{"formula": "the gas-phase dissociation Rh(allyl)2⁻ → Rh(allyl)⁻ + allyl", "xc": "ωB97M-V//ωB97X-D3(BJ)", "remark": "not checked against measurements", "dissociation energy (T = 0 K) [eV]": 3.86}
{"formula": "single In atom on free-standing monolayer 1H-WSe2 with a V_WSe3 vacancy complex (one W and three neighbouring Se, cut from the upper face)", "case": "as adsorbed, incident from above, supercell with 77 atoms in the sheet", "xc": "HSE06+rVV10 on r²SCAN+rVV10 geometries", "HOMO energy relative to the vacuum level on the atom's side [eV]": -5.09, "absolute LUMO level on the vacuum scale, atom side [eV]": -4.29}
{"formula": "OH-covered Cu2O(100) (5.6 bridging OH per nm²), a model for native Cu oxide", "case": "reaction Ru(PhEt)(Et-chd) → C16H21Ru* + H* (by C-H scission; Ru(PhEt)(Et-chd) = (1-ethyl-1,4-cyclohexadiene)(ethylbenzene)ruthenium), 1.43 nm² supercell", "xc": "r²SCAN+rVV10", "length of the new H-O bond in the product [Å]": 0.99, "length of the new C-Cu bond in the product [Å]": 1.89}
{"formula": "about 5 Å of melt-quenched TiN sandwiched between fcc Rh(111) contacts", "case": "lowest total energy of 3 small trial structures, bottom layer first, close-packed directions parallel, both leads aligned with one another", "xc": "PBEsol", "remark": "the same calculation in r2SCAN missed its lab check; a learned potential made the glass; the film has reacted with the leads", "lowest unrelaxed work of separation among the cuts [J m-2]": 3.64, "relaxed separation work at the cut weakest under rigid separation [J m-2]": 2.79, "W_sep (rigid), lower Rh to TiN [J m-2]": 4.77, "rigid W_sep between the TiN and the upper Rh [J m-2]": 3.64}
{"formula": "Ti:ZrO2 in the antipolar Pbca phase, 6.25 cation% Ti", "case": "in-plane cell vectors of the polar phase's (111) plane scaled by +1% biaxial strain, own orientation of lowest energy, one special quasi-random Zr30Ti2O64 cell", "xc": "HSE06 on r²SCAN+rVV10 geometries", "remark": "not checked against measurements", "computed band gap (counting any defect levels) [eV]": 4.57}
{"formula": "α-cristobalite SiO2(101) with 4.9 single silanols per nm², after replacing 1.2 OH per nm² by Cl", "case": "reaction OH(surface) + HCl(g) → Cl(surface) + H2O(g), 1.63 nm² surface cell", "xc": "rev-vdW-DF2//r²SCAN+rVV10", "remark": "not checked against measurements", "ΔE_r averaged over coverage from 0 to this value [eV]": 0.17, "mean reaction energy between 0.6 nm⁻² and this coverage [eV]": 0.18}
{"formula": "gaseous AsOI2⁻", "case": "singlet, anion of: diiodooxoarsenic", "xc": "ωB97X-D3(BJ)", "R_As–O [Å]": 1.623, "As(center)–I(ligand) distance [Å]": 2.696, "θ(I–As–I) [degrees]": 96, "I-As-O bond angle [degrees]": 105}
{"formula": "amorphous In-Ga-Zn oxide (In:Ga:Zn = 10:1:1)", "case": "O atom (bonded to 3 In; 2.87 Å from the defect) at interstitial H (charge -1; as H on metal; nearest metals In at 1.9 Å, In at 2.2 Å, In at 2.5 Å, In at 3.4 Å and In at 3.6 Å)", "xc": "r2SCAN", "remark": "such values missed their lab check; a learned potential made the glass; usually not the lowest form at this charge; includes a lasting rearrangement of the glass", "nuclear quadrupole coupling constant C_Q of ¹⁷O [MHz]": 5.68, "asymmetry parameter η of the electric field gradient tensor": 0.37}
{"formula": "Ir on W's site in amorphous WN", "case": "mean over sites", "xc": "PBEsol on r²SCAN geometries", "remark": "not checked against measurements; a learned potential made the glass; some hops differ from the host atom's; only 2 sites gave a value; sites were chosen for an easy hop of the host's atom", "impurity–vacancy binding energy with a neighboring V_W (positive values mean attraction) [eV]": 0.42, "Q − Q_self for the vacancy hop, with W as the self-diffusing atom (barrier difference less binding) [eV]": -0.38}
{"formula": "the gas-phase reaction Pt(PF3)4 → Pt(PF3)3 + PF3", "xc": "r²SCAN-D4//PBE0-D3(BJ)", "remark": "not checked against measurements", "Δ_rH(298 K) [kJ/mol]": 128.2}
{"formula": "Cu self-diffusion along the Σ7 (321)[-111] symmetric tilt grain boundary in fcc Cu", "xc": "PBEsol", "remark": "the same calculation in r2SCAN missed its lab check", "sum of migration energy along [-111] and any defect formation energy [eV]": 0.95, "sum of migration energy along [1-45] and any defect formation energy [eV]": 0.95, "change in diffusion activation energy from bulk to boundary (direction of lowest activation energy) [eV]": -1.12}
{"formula": "SnMo6Se8", "sg": "R-3", "case": "r2SCAN structure", "xc": "r²SCAN + SOC", "ballistic conductance per unit area across the (0001) plane [×10¹⁵ S/m²]": 0.131, "ballistic conductance per unit area across the (10-10) plane [×10¹⁵ S/m²]": 0.104, "ballistic conductance per unit area across the (11-20) plane [×10¹⁵ S/m²]": 0.103, "ballistic conductance per unit area across the (10-11) plane [×10¹⁵ S/m²]": 0.116}